Within r²SCAN, missing oxygen atom in amorphous In-Ga-Zn oxide with In, Ga and Zn in the atomic ratio 3:2:1 (174-atom model no. 2, EF = E_CBM, chemical potential from ½O2) (remark: a learned potential made the glass; not checked against measurements; corrected for the glass's own relaxation) is found to have a ΔEf of the most stable configuration among the sites, q = +2 of 1.56 eV.